First-principles data

[rSCAN] BiSbSeTe2 in R3m, #160, 2D sheet, 3 monolayers (remark: doubtful): E_vac − E_VBM = 5.59 eV
[DFT-r2SCAN] CaPdAuAg in I-4m2, Co substituting for Au, 1 in 8: density of states within about 0.4 eV of the Fermi energy = 0.282 states/eV per atom, spin polarization near E_F = -4.88 %, total spin moment m_s of the cell = 1.883 Bohr magnetons, highest spin magnetic moment among all atomic sites = 2.026 Bohr magnetons
[DFT-PBEsol] Rh3Cr2 in I4/mmm, #139: bulk modulus = 286 GPa
[DFT-r2SCAN] KZrTe2 in R3m, (11-20) surface, 8.1 Å film: average distance from each atom to its closest neighbor = 2.982 Å, film thickness (nucleus to nucleus) = 7.096 Å, separation of the closest pair of atoms = 2.777 Å